Compound, System, Method, Remark, Result
adsorbate-free m-HfO2(-111), "etch step Cl2(g) → Cl (on 1 Hf and 1 O) + Cl (on 1 Hf) (Cl2 breaking its Cl-Cl bond), periodic surface cell, 1.31 nm² in area", RPBE//r²SCAN+rVV10, not checked against measurements; a higher saddle may lie on the way; the saddle covers only a later part of the step, ΔE‡ relative to the adsorbed state 0.55 eV; TS energy relative to separated reactants 0.56 eV
"clean Si(001)-2×1, strained by +3.0% in its plane, with its top layer of As", "reaction 2 As (top layer) → As2(g) + a dimer vacancy (desorption of a group V dimer) at the two atoms of one dimer (bare As and bare As), slab model with a 2.51 nm² lateral cell", RPBE//r²SCAN+rVV10, not checked against measurements; for the first to leave a perfect terrace; no saddle was found, E_act 5.26 eV